Computed values

Compound, Space group, Method, rms thermal displacement of Ho atoms parallel to c at 298 K [Å], Square root of the mean-square displacement (MSD) of Ho along an axis normal to c at 298 K [Å], rms thermal displacement of Co atoms parallel to c at 298 K [Å], Square root of the mean-square displacement (MSD) of Co along an axis normal to c at 298 K [Å], rms thermal displacement of In atoms parallel to c at 298 K [Å], Square root of the mean-square displacement (MSD) of In along an axis normal to c at 298 K [Å]
In8CoHo2, P4/mmm, r2SCAN meta-GGA, 0.086, 0.082, 0.095, 0.081, 0.094, 0.097